At the MACE-MPA-0 (machine-learned potential) level, Ti2Co3Ir3 (space group No. 166) shows a volume of 13.3 Å³/atom.

According to MACE-MPA-0+D3(BJ) (machine-learned potential), the neutral Cu interstitial in ordered In0.125Al0.875P0.625As0.375 (space group No. 8) (32-atom host supercell, chemical potentials taken from the elemental phases) has a formation energy of 1.28 eV.

At the SOGGA level, the (100) surface of In2AlN2As (space group Imm2) (7.3 Å film) (remark: doubtful: it includes the strain energy of another functional's geometry) shows a surface energy of 0.96 J/m2.

According to GGA-PBEsol, Ga5AlN5As (space group No. 143) has a bulk modulus of 157 GPa.

According to GGA-PBEsol, the (110) face of Cu2HgGeS2Te2 (space group No. 42) (8.7 Å thick film) (remark: doubtful: the cells may differ in a second way, such as a distortion that only some of them made, so their differences needn't come from the stated change) has an electron affinity of 4.71 eV.

According to N12, a neutral Ba vacancy in BaMg2MnSe4 (space group No. 11) (32-atom host supercell, chemical potentials taken from the elemental phases) (remark: doubtful: it includes the strain energy of another functional's geometry) has a formation energy of 4.28 eV.

According to mBEEF, the (100) face of GaAlNAs (space group No. 31) (8.7 Å thick film) has an ionization energy of 5.44 eV.

At the LDA level, Ga substituting for Si (site 10 of 10) in SnSi10C (space group Pm) (1 in 40) (remark: doubtful: it includes the strain energy of another functional's geometry) shows a substitution energy of 0.55 eV.

At the HSE level, a (101)-cut slab of Mg2HfZn3 (≈12-Å-thick layer, film plane {310} in the underlying cubic frame) shows a theoretical band gap of 0.00 eV.

At the GGA-PBEsol level, a neutral Sc vacancy in ScHf4N4 (space group No. 87) (simulation box of 36 atoms) shows a density of states within about 0.4 eV of the Fermi level of 0.308 states/eV per atom.

At the GGA-PBEsol level, a substitutional Cl impurity at the Te site (site 6 of 6) in ordered BeHg0.5Zn1.5Te3 (space group No. 8) (1 in every 18 substituted) (remark: doubtful) shows a substitution energy of 0.68 eV.

According to r²SCAN, the (100) face of ZrTa2Si2 (space group No. 127) (10.3 Å thick film) has a work function of 4.34 eV.

At the r2SCAN+rVV10 level, Sc4CoPd2Zn (space group No. 166) shows a density of states within about 0.4 eV of the Fermi level of 0.593 states/eV per atom.

According to SevenNet-l3i5 (machine-learned potential), a neutral Hf antisite on the Ti site in ordered Hf0.5Ti0.5Cr2 (space group No. 216) (24-atom host supercell, chemical potentials taken from the elemental phases) has a formation energy of 0.03 eV.

At the r2SCAN+SOC level, the (11-20) face of AuIn4Sb (space group No. 166) (4.6 Å thick film) shows a theoretical band gap of 0.00 eV.

According to GGA-PBEsol, the (10-10) face of Sc3Cu4Si2 (space group No. 189) (5.5 Å thick film) has a density of states within about 0.2 eV of the Fermi level of 0.898 states/eV per atom.

According to r²SCAN, the (11-20) face of FeCo5Pd (space group No. 160) (3.8 Å thick film) has a density of states within about 0.2 eV of the Fermi level of 0.897 states/eV per atom, a spin polarisation near the Fermi level of -67.04 % and a largest spin moment on one atom of 3.084 μB.

According to GGA-PBEsol, CeZn2Al2 (space group No. 139) has a volume of 18.5 Å³/atom.

At the LDA level, an ultrathin sheet of SnAs (space group No. 160) (1-layer) shows a cleavage energy of 0.29 J/m2.

According to GGA-PBEsol, Co2NbGe2 (space group No. 139) has a volume of 13.5 Å³/atom.

At the GGA-PBEsol level, the (100) face of CaNi2Ga2 (space group No. 129) (8.2 Å thick film) shows a surface energy of 1.28 J/m2.

According to vdW-DF3-opt1, CuCd2InS4 (space group No. 121) has a formation energy of -0.63 eV/atom.

According to r2SCAN+SOC, a neutral As vacancy in Rb2KAs (space group No. 194) (32-atom host supercell, chemical potentials taken from the elemental phases) (remark: doubtful: it includes the strain energy of another functional's geometry) has a formation energy of 2.95 eV.

At the PET-OMAD-S (machine-learned potential) level, Sc5N4 (space group R-3m) shows a bulk modulus of 151 GPa.